Within r2SCAN+U shifted to the HSE06 gap, MgMnGe$_{2}$O$_{6}$ (P2$_{1}$/c, No. 14) is found to have a refractive index at 589 nm at 27° to the c axis of 1.81, a real part of the refractive index for E ∥ b at 589 nm of 1.83 and an index of refraction at 589 nm along a principal axis tilted 12° from a of 1.83.
TiFeGe (I4/mmm, No. 139) was studied in DFT-r2SCAN, where its reflectivity at 450 nm equals 48 %, its reflectivity at 550 nm equals 52 %, its reflectivity at 633 nm equals 52 % and its reflectivity at 650 nm equals 52 %.
BaYCuSi$_{3}$ (Fmmm, No. 69) was studied in DFT-r2SCAN, where its mean Bader basin volume V$_{Bader}$ of Ba equals 24.6 Å³, its mean Bader basin volume V$_{Bader}$ of Y equals 17.7 Å³, its mean Bader basin volume V$_{Bader}$ of Cu equals 18.7 Å³ and its mean Bader basin volume V$_{Bader}$ of Si equals 23.4 Å³.
Ti3NbC2As2 (P3m1) was studied in DFT-r2SCAN, where its stiffness coefficient c$_{11}$ equals 267 GPa, its stiffness coefficient c$_{12}$ equals 141 GPa, its stiffness coefficient c$_{13}$ equals 140 GPa, its stiffness coefficient c$_{33}$ equals 329 GPa, its stiffness coefficient c$_{44}$ equals 167 GPa and its stiffness coefficient c$_{14}$ equals -7.3 GPa.
LiMnCrF6 (P-31c) was studied in r2SCAN+U, where its in-plane (ab) hole effective mass equals 48 m₀ and its hole effective mass along c equals 28 m₀.
Within DFT-r2SCAN, Ti$_{2}$IrPd (P4/mmm, No. 123) is found to have a formation enthalpy of -0.72 eV atom⁻¹.
Sc$_{3}$Ge$_{2}$ (P4/mbm, No. 127) was studied in DFT-r2SCAN, where its interband contribution to ε$_{2}$ at 0.5 eV equals 28, its interband contribution to ε$_{2}$ at 0.75 eV equals 27, its interband contribution to ε$_{2}$ at 1 eV equals 24, its interband contribution to ε$_{2}$ at 1.25 eV equals 20, its interband contribution to ε$_{2}$ at 1.5 eV equals 13 and its interband contribution to ε$_{2}$ at 2 eV equals 18.
Within DFT-r2SCAN, Co$_{2}$IrPt (R$\bar{3}$m, No. 166) is found to have a reflectivity at 450 nm of 65 %, a reflectivity at 550 nm of 68 %, a reflectivity at 633 nm of 69 % and a reflectivity at 650 nm of 69 %.